Computed values

optPBE-vdW predicts that Cu2B2STe3 [C2] has a formation energy per atom of 0.04 eV atom⁻¹.

PET-MAD-S 1.6 (machine-learned potential) gives monoclinic TlGaCl$_2$F$_4$ [No. 12] a formation energy per atom of -1.95 eV atom⁻¹.